[DFT-LDA] BiGeScTe4 (I-4m2, tetragonal) (remark: doubtful: the cell and its end members may not have kept one structure): energy of mixing from GeSc2Te4 and GeBi2Te4 in the I-4m2 structure = 30.30 meV/atom